r²SCAN+rVV10 with HSE06 band edges predicts that L12 ScRh3(111) on trigonal SrMg2Bi2(0001) (remark: this method failed a lab check: a barrier's change between two metals on one substrate) has a barrier height ΦBn of 0.23 eV.

hybrid DFT (HSE06) gives cubic Ge(110) grown on tetragonal InGaP2(100) [zincblende (110)] (remark: not checked against measurements) a valence-band edge of Ge above that of InGaP2 of 0.92 eV and a conduction-band edge of Ge above that of InGaP2 of -0.16 eV.

r²SCAN+rVV10 with HSE06 band edges gives monolayer WSi2N4 on Ir(111) (remark: this method failed a lab check: a barrier's change between two contacts, against spectra) a barrier height ΦBn of 1.805 eV and a barrier height ΦBp of 0.889 eV.

DFT (r2SCAN) predicts that the BeTe(110)–WSi2 interface has an interfacial energy per unit area (γ_int) of 2.19 J/m^2.